{"compound": "Ru6Al2GaB6 (ruthenium aluminum gallium boride)", "space_group": "C2/m, monoclinic", "method": "SevenNet-0 (machine-learned potential)", "remark": "doubtful: it relaxed to a cell whose proportions differ from the given one's by over 8%", "frequency of the lowest Γ-point optical mode (negative values denote imaginary frequencies) [1/cm]": -48.92}
{"compound": "BeHg3S4 (beryllium mercury sulfide)", "space_group": "P-43m, cubic", "method": "PBEsol", "frequency of the lowest Γ-point optical mode (negative values denote imaginary frequencies) [1/cm]": 26.10, "birefringence Δn (ne − no)": 0.000}
{"compound": "ZnNbF6 (zinc niobium fluoride)", "space_group": "Fm-3m, cubic", "method": "PBEsol", "frequency of the lowest Γ-point optical mode (negative values denote imaginary frequencies) [1/cm]": -31.59}
{"compound": "BaCdBiH (barium cadmium bismuth hydride)", "space_group": "P4/nmm, tetragonal", "method": "PBEsol", "frequency of the lowest Γ-point optical mode (negative values denote imaginary frequencies) [1/cm]": 30.68}
{"compound": "RbSeO4F", "space_group": "P-1, triclinic", "method": "SevenNet-l3i5 (machine-learned potential)", "frequency of the lowest Γ-point optical mode (negative values denote imaginary frequencies) [1/cm]": 35.35}
{"compound": "Ga6Al2Se5S3", "space_group": "P3m1, trigonal", "method": "PET-MAD-S 1.6+D3(BJ) (machine-learned potential)", "frequency of the lowest Γ-point optical mode (negative values denote imaginary frequencies) [1/cm]": 14.38}
{"compound": "W-Co compound WCo7", "space_group": "Fm-3m, cubic", "method": "LDA", "frequency of the lowest Γ-point optical mode (negative values denote imaginary frequencies) [1/cm]": 100.5}
{"compound": "Au2WS4", "space_group": "I-42m", "method": "r²SCAN+rVV10", "frequency of the lowest Γ-point optical mode (negative values denote imaginary frequencies) [1/cm]": 34.75}